First-principles data

| compound | symmetry | case | theory | remark | result |
|---|---|---|---|---|---|
| Ir2Co3Ag | P3m1 | (11-20) surface, 6.6 Å film | PBEsol | - | γ_surf 2.52 J m⁻² |
| BiIn₃Au₃Sb₂ | P3m1 | (112̄0)-oriented surface, 6.9 Å film | HSE06 | doubtful | DOS near EF (about ±0.2 eV) 0.180 states/eV per atom |